Compound & Symmetry & Functional & Mean atomic volume [Å³/atom] \\
\hline
Lu$_4$NH$_4$ & R$\bar{3}$m & r2SCAN+rVV10 & 13.0 \\